Computed values

Task: estimate the PET-OMat-S (machine-learned potential) result for RbLiCdTe2 (I-4m2).
Answer: bulk elastic modulus 17 GPa

Task: estimate the PET-OMAD-S (machine-learned potential) result for Nb2Al3Pt3 (Pmmn).
Answer: bulk elastic modulus 177 GPa

Task: estimate the SevenNet-0+D3(BJ) (machine-learned potential) result for InGa5Al4P6Sb4 (C2).
Answer: bulk elastic modulus 67 GPa

Task: estimate the r2SCAN result for Cd2Sn2PSb3 (C2).
Answer: bulk elastic modulus 47 GPa

Q: What does PET-OMat-S+D3(BJ) (machine-learned potential) give for Bi5As3Te6 (Pm)?
A: The bulk elastic modulus is 42 GPa.

Task: estimate the EAM (force field) result for CoNiCu2 (R-3m).
Answer: bulk elastic modulus 142 GPa

Task: estimate the r2SCAN result for Ti2CrIr (P4/mmm).
Answer: bulk elastic modulus 213 GPa

Task: estimate the SevenNet-l3i5 (machine-learned potential) result for WNi3Pt3Cu5 (Cm).
Answer: bulk elastic modulus 194 GPa